Simulation summary

Calculations on the aqueous conversion of [MoOF2(OH)(H2O)2] (distorted octahedral, doublet) to [MoOF2(OH)(H2O)] (trigonal bipyramidal, doublet) (any H2O consumed or released counted as liquid water) with ωB97M-V/SMD//B3LYP-D4 with no outer waters (remark: not checked against measurements; a structure keeps a stray imaginary mode) yield a standard Gibbs energy change at 25 °C of 1.7 kJ/mol.

Calculations on the aqueous conversion of [Ga(C4H5NO4)(H2O)3]⁺ (octahedral, singlet, ligand bound by 1 amine N and 2 carboxyl O) to [Ga(C4H6NO4)(OH)(H2O)3]⁺ (octahedral, singlet, ligand bound by 1 amine N and 1 carboxyl O, protonated at carboxyl O) (balanced by liquid water; ligand, in any protonation state: iminodiacetate) with r²SCAN-D4/SMD//B3LYP-D4 with no outer waters (remark: not checked against measurements) yield a standard Gibbs energy change at 25 °C of 37.0 kJ/mol.

With LC-ωPBE-D3(BJ)/SMD//B3LYP-D4 with no outer waters, we obtain for the aqueous conversion of [Sn(C2H8NO)(OH)(H2O)3]²⁺ (roughly square pyramidal, singlet, ligand bound by 1 alcohol OH, protonated at amine N and coordinated alcohol O) to [Sn(C2H7NO)(H2O)3]²⁺ (square pyramidal, singlet, ligand bound by 1 alcohol OH and 1 amine N, protonated at coordinated alcohol O) (balanced by liquid water; ligand, in any protonation state: ethanolamine) (remark: not checked against measurements) a standard Gibbs energy change at 25 °C of -5.8 kJ/mol.

Calculations on the aqueous conversion of [Cu(OH)(H2O)] (linear, singlet) to [Cu(OH)(H2O)2] (T-shaped, singlet) (any H2O consumed or released counted as liquid water) with ωB97M-V/SMD//B3LYP-D4 with 12 explicit outer waters and a learned potential's vibrations (remark: not checked against measurements; unsure by about 10 kJ/mol) yield a standard Gibbs energy change at 25 °C of 8.0 kJ/mol.

With ωB97M-V/SMD//B3LYP-D4 with 12 explicit outer waters and a learned potential's vibrations, we obtain for the aqueous conversion of [In(H2P2O7)(H2O)5]⁺ (octahedral, singlet, ligand bound by 1 phosphoryl O, protonated at phosphoryl O ×2) to [In(H2P2O7)(H2O)5]⁺ (capped octahedral, singlet, ligand bound by 2 phosphoryl O, protonated at phosphoryl O ×2) (ligand, in any protonation state: pyrophosphate) (remark: not checked against measurements; unsure by about 10 kJ/mol) a standard Gibbs energy change at 25 °C of 20.0 kJ/mol.

Calculations on the aqueous conversion of [Ru(C3H5O3)(H2O)4]²⁺ (octahedral, doublet, ligand bound by 1 alcohol OH and 1 carboxyl O, protonated at coordinated alcohol O) to [Ru(C3H5O3)(H2O)5]²⁺ (octahedral, doublet, ligand bound by 1 alcohol O, protonated at carboxyl O) (balanced by liquid water; ligand, in any protonation state: L-lactate) with ωB97M-V/SMD//B3LYP-D4 with no outer waters (remark: not checked against measurements) yield a standard Gibbs energy change at 25 °C of 9.1 kJ/mol.

With r²SCAN-D4/SMD//B3LYP-D4 with no outer waters, we obtain for the aqueous conversion of [CeF(OH)(H2O)5]⁺ (distorted capped trigonal prismatic, doublet) to [CeF(OH)(H2O)4]⁺ (octahedral, doublet) (balanced by liquid water) (remark: not checked against measurements; Ce's f orbital was held fixed, which can move it by several kJ/mol) a standard Gibbs energy change at 25 °C of -6.9 kJ/mol.

Calculations on the aqueous conversion of [In(NO3)(OH)(H2O)4]⁺ (octahedral, singlet, ligand bound by 1 O) to [In(NO3)(OH)(H2O)5]⁺ (pentagonal bipyramidal, singlet, ligand bound by 1 O) (balanced by liquid water; ligand, in any protonation state: nitrate) with PBE0-D3(BJ)/SMD//B3LYP-D4 with no outer waters (remark: not checked against measurements) yield a standard Gibbs energy change at 25 °C of 24.7 kJ/mol.

With r²SCAN-D4/SMD//B3LYP-D4 with no outer waters, we obtain for the aqueous conversion of [MoO3(C2H4NO2)(H2O)]⁻ (distorted octahedral, singlet, ligand bound by 1 amine N and 1 carboxyl O) to [MoO3(C2H4NO2)]⁻ (trigonal bipyramidal, singlet, ligand bound by 1 amine N and 1 carboxyl O) (balanced by liquid water; ligand, in any protonation state: glycinate) (remark: not checked against measurements) a standard Gibbs energy change at 25 °C of -4.8 kJ/mol.

Calculations on the aqueous conversion of [Hf(HPO4)(H2O)6]²⁺ (dodecahedral, singlet, ligand bound by 2 phosphoryl O, protonated at phosphoryl O) to [Hf(HPO4)(H2O)7]²⁺ (tricapped trigonal prismatic, singlet, ligand bound by 2 phosphoryl O, protonated at phosphoryl O) (balanced by liquid water; ligand, in any protonation state: phosphate) with ωB97M-V/SMD//B3LYP-D4 with no outer waters (remark: not checked against measurements) yield a standard Gibbs energy change at 25 °C of 28.8 kJ/mol.

Calculations on the aqueous conversion of [TiOCl2(OH)(H2O)2]⁻ (distorted octahedral, singlet) to [TiOCl2(OH)(H2O)]⁻ (square pyramidal, singlet) (any H2O consumed or released counted as liquid water) with r²SCAN-D4/SMD//B3LYP-D4 with no outer waters (remark: not checked against measurements) yield a standard Gibbs energy change at 25 °C of -3.3 kJ/mol.

With ωB97M-V/SMD//B3LYP-D4 with no outer waters, we obtain for the aqueous conversion of [In(NH3)4(H2O)2]³⁺ (octahedral, singlet) to [In(NH3)4(H2O)]³⁺ (trigonal bipyramidal, singlet) (any H2O consumed or released counted as liquid water) (remark: not checked against measurements) a standard Gibbs energy change at 25 °C of 21.8 kJ/mol.

With LC-ωPBE-D3(BJ)/SMD//B3LYP-D4 with no outer waters, we obtain for the aqueous conversion of [Co(NH3)(OH)(H2O)4]²⁺ (octahedral, singlet) to [Co(NH3)(OH)(H2O)4]²⁺ (octahedral, quintet) (remark: not checked against measurements) a standard Gibbs energy change at 25 °C of 25.7 kJ/mol.

With PBE0-D3(BJ)/SMD//B3LYP-D4 with no outer waters, we obtain for the aqueous conversion of [Cu(H3SiO4)(OH)(H2O)3] (square pyramidal, doublet, ligand bound by 1 O, protonated at O ×3) to [Cu(H3SiO4)(OH)(H2O)2] (square planar, doublet, ligand bound by 1 O, protonated at O ×3) (balanced by liquid water; ligand, in any protonation state: silicate) (remark: not checked against measurements) a standard Gibbs energy change at 25 °C of 1.2 kJ/mol.

With r²SCAN-D4/SMD//B3LYP-D4 with no outer waters, we obtain for the aqueous conversion of [Hg(C3H4N2)(H2O)5]²⁺ (distorted octahedral, singlet, ligand bound by 1 ring N, protonated at ring N) to [Hg(C3H4N2)(H2O)4]²⁺ (square pyramidal, singlet, ligand bound by 1 ring N, protonated at ring N) (balanced by liquid water; ligand, in any protonation state: pyrazole) (remark: not checked against measurements) a standard Gibbs energy change at 25 °C of -4.0 kJ/mol.

With ωB97M-V/SMD//B3LYP-D4 with no outer waters, we obtain for the aqueous conversion of [Ti(C2H3O3)(OH)3(H2O)] (distorted octahedral, singlet, ligand bound by 1 alcohol OH and 1 carboxyl O, protonated at coordinated alcohol O) to [Ti(C2H2O3)(OH)2(H2O)] (trigonal bipyramidal, singlet, ligand bound by 1 alcohol O and 1 carboxyl O) (balanced by liquid water; ligand, in any protonation state: glycolate) (remark: not checked against measurements) a standard Gibbs energy change at 25 °C of 4.4 kJ/mol.

Calculations on the aqueous conversion of [Fe(C2H8N2)(OH)(H2O)3]²⁺ (octahedral, sextet, ligand bound by 2 amine N) to [Fe(C2H8N2)(OH)(H2O)2]²⁺ (trigonal bipyramidal, sextet, ligand bound by 2 amine N) (balanced by liquid water; ligand, in any protonation state: ethylenediamine) with LC-ωPBE-D3(BJ)/SMD//B3LYP-D4 with no outer waters (remark: not checked against measurements) yield a standard Gibbs energy change at 25 °C of 14.6 kJ/mol.

With r²SCAN-D4/SMD//B3LYP-D4 with no outer waters, we obtain for the aqueous conversion of [Co(OH)2(H2O)4] (octahedral, quartet) to [Co(OH)2(H2O)3] (trigonal bipyramidal, quartet) (any H2O consumed or released counted as liquid water) (remark: not checked against measurements) a standard Gibbs energy change at 25 °C of -15.7 kJ/mol.

With PBE0-D3(BJ)/SMD//B3LYP-D4 with no outer waters, we obtain for the aqueous conversion of [In(C3H2O4)2(H2O)2]⁻ (octahedral, singlet, ligand bound by 4 carboxyl O) to [In(C3H2O4)(C3H3O4)(OH)(H2O)2]⁻ (octahedral, singlet, ligand bound by 3 carboxyl O, protonated at carboxyl O) (balanced by liquid water; ligand, in any protonation state: malonate) (remark: not checked against measurements; a structure keeps a stray imaginary mode) a standard Gibbs energy change at 25 °C of 27.3 kJ/mol.

Calculations on the aqueous conversion of [Ni(C6H4O2)2(H2O)2]²⁻ (octahedral, triplet, ligand bound by 4 phenolic O) to [Ni(C6H4O2)2]²⁻ (square planar, singlet, ligand bound by 4 phenolic O) (balanced by liquid water; ligand, in any protonation state: catecholate) with r²SCAN-D4/SMD//B3LYP-D4 with no outer waters (remark: not checked against measurements) yield a standard Gibbs energy change at 25 °C of -2.2 kJ/mol.

With PBE0-D3(BJ)/SMD//B3LYP-D4 with no outer waters, we obtain for the aqueous conversion of [Zn(C3H3O4)(H2O)5]⁺ (octahedral, singlet, ligand bound by 1 carboxyl O, protonated at carboxyl O) to [Zn(C3H3O4)(H2O)3]⁺ (trigonal bipyramidal, singlet, ligand bound by 2 carboxyl O, protonated at carboxyl O) (balanced by liquid water; ligand, in any protonation state: malonate) (remark: not checked against measurements) a standard Gibbs energy change at 25 °C of 3.9 kJ/mol.

Calculations on the aqueous conversion of [Fe(OH)3(H2O)]⁻ (distorted tetrahedral, quintet) to [Fe(OH)3]⁻ (trigonal planar, quintet) (any H2O consumed or released counted as liquid water) with LC-ωPBE-D3(BJ)/SMD//B3LYP-D4 with no outer waters (remark: not checked against measurements) yield a standard Gibbs energy change at 25 °C of -19.7 kJ/mol.

Calculations on the aqueous conversion of [Ba(HPO4)(H2O)8] (capped square antiprismatic, singlet, ligand bound by 1 phosphoryl O, protonated at phosphoryl O) to [Ba(HPO4)(H2O)6] (dodecahedral, singlet, ligand bound by 1 phosphoryl O and 1 phosphoryl OH, protonated at coordinated phosphoryl O) (balanced by liquid water; ligand, in any protonation state: phosphate) with ωB97M-V/SMD//B3LYP-D4 with no outer waters (remark: not checked against measurements) yield a standard Gibbs energy change at 25 °C of 6.3 kJ/mol.

Calculations on the aqueous conversion of [Sc(OH)(H2O)5]²⁺ (octahedral, singlet) to [Sc(OH)(H2O)6]²⁺ (pentagonal bipyramidal, singlet) (any H2O consumed or released counted as liquid water) with LC-ωPBE-D3(BJ)/SMD//B3LYP-D4 with no outer waters (remark: not checked against measurements) yield a standard Gibbs energy change at 25 °C of 14.1 kJ/mol.

Calculations on the aqueous conversion of [TiO(NH3)(H2O)4]²⁺ (octahedral, singlet) to [Ti(NH3)(OH)2(H2O)3]²⁺ (octahedral, singlet) (any H2O consumed or released counted as liquid water) with LC-ωPBE-D3(BJ)/SMD//B3LYP-D4 with no outer waters (remark: not checked against measurements) yield a standard Gibbs energy change at 25 °C of 15.6 kJ/mol.

With PBE0-D3(BJ)/SMD//B3LYP-D4 with no outer waters, we obtain for the aqueous conversion of [Zn(C2H2N3)(H2O)5]⁺ (octahedral, singlet, ligand bound by 1 ring N) to [Zn(C2H3N3)(OH)(H2O)2]⁺ (tetrahedral, singlet, ligand bound by 1 ring N, protonated at ring N) (balanced by liquid water; ligand, in any protonation state: 1,2,4-triazole) (remark: not checked against measurements) a standard Gibbs energy change at 25 °C of -1.1 kJ/mol.

Calculations on the aqueous conversion of [Ni(S2O3)(H2O)5] (octahedral, triplet, ligand bound by 1 S) to [Ni(S2O3)(H2O)4] (octahedral, triplet, ligand bound by 1 S and 1 sulfuryl O) (balanced by liquid water; ligand, in any protonation state: thiosulfate) with PBE0-D3(BJ)/SMD//B3LYP-D4 with no outer waters (remark: not checked against measurements) yield a standard Gibbs energy change at 25 °C of 4.2 kJ/mol.

Calculations on the aqueous conversion of [Ru(C2H7O7P2)(H2O)5]²⁺ (octahedral, doublet, ligand bound by 1 phosphoryl O, protonated at alcohol O and phosphoryl O ×3) to [Ru(C2H7O7P2)(H2O)4]²⁺ (octahedral, doublet, ligand bound by 2 phosphoryl O, protonated at alcohol O and phosphoryl O ×3) (balanced by liquid water; ligand, in any protonation state: 1-hydroxyethane-1,1-diphosphonate) with r²SCAN-D4/SMD//B3LYP-D4 with no outer waters (remark: not checked against measurements) yield a standard Gibbs energy change at 25 °C of -0.4 kJ/mol.

Calculations on the aqueous conversion of [TaF5(H2O)2] (capped octahedral, singlet) to [TaF5(H2O)] (octahedral, singlet) (balanced by liquid water) with ωB97M-V/SMD//B3LYP-D4 with no outer waters (remark: not checked against measurements) yield a standard Gibbs energy change at 25 °C of -20.0 kJ/mol.

Calculations on the aqueous conversion of [In(C2H7NO)(H2O)4]³⁺ (octahedral, singlet, ligand bound by 1 alcohol OH and 1 amine N, protonated at coordinated alcohol O) to [In(C2H8NO)(OH)(H2O)4]³⁺ (octahedral, singlet, ligand bound by 1 alcohol OH, protonated at amine N and coordinated alcohol O) (balanced by liquid water; ligand, in any protonation state: ethanolamine) with ωB97M-V/SMD//B3LYP-D4 with no outer waters (remark: not checked against measurements) yield a standard Gibbs energy change at 25 °C of 6.8 kJ/mol.

With r²SCAN-D4/SMD//B3LYP-D4 with no outer waters, we obtain for the aqueous conversion of [Cu(C6H4N3)(H2O)4]⁺ (square pyramidal, doublet, ligand bound by 1 ring N) to [Cu(C6H4N3)(H2O)5]⁺ (octahedral, doublet, ligand bound by 1 ring N) (balanced by liquid water; ligand, in any protonation state: benzotriazole) (remark: not checked against measurements) a standard Gibbs energy change at 25 °C of 1.0 kJ/mol.

Calculations on the aqueous conversion of [Ge(H3SiO4)(OH)3] (tetrahedral, singlet, ligand bound by 1 O, protonated at O ×3) to [Ge(H3SiO4)(OH)3(H2O)] (trigonal bipyramidal, singlet, ligand bound by 1 O, protonated at O ×3) (balanced by liquid water; ligand, in any protonation state: silicate) with r²SCAN-D4/SMD//B3LYP-D4 with no outer waters (remark: not checked against measurements) yield a standard Gibbs energy change at 25 °C of 15.9 kJ/mol.